Computed values

tetragonal LaCu<sub>2</sub>Ge<sub>2</sub> [I4/mmm] by phonons alone in r²SCAN, at 300 K -> electronic mean free path ℓ at T = 300 K from r²SCAN, with any spin–orbit coupling correction included 11.3 nm, phonon contribution to the electrical resistivity at 300 K at the r2SCAN level, with any spin-orbit coupling (SOC) correction included 14.86 micro-ohm cm